When Rb2NaInI4 (P2/m, #10) is calculated with r²SCAN, the length of lattice vector a is 8.664 angstrom, the lattice parameter b is 4.985 angstrom, the lattice constant c is 8.712 angstrom, the density is 3.814 g/cm^3, the avg. NN distance r_NN is 3.451 angstrom and the β angle of the conventional unit cell is 109.2 degrees.
When Mg2LiNi (P4/mmm, #123) is calculated with HSE (remark: doubtful: it includes the strain energy of another functional's geometry), the formation energy is -0.05 eV per atom.